| formula | space group | case | theory | paramagnetic DMFT band gap [eV] | long-lived local magnetic moment (DMFT) [Bohr magnetons] | DMFT local moment μ_loc (instantaneous) [Bohr magnetons] |
|---|---|---|---|---|---|---|
| ZrMnSi | Pnma | double counting: fixed, bands: r2scan, kelvin: 600 | r²SCAN+DMFT at 600 K with a fixed double counting, paramagnetic | 0.0 | 1.87 | 2.62 |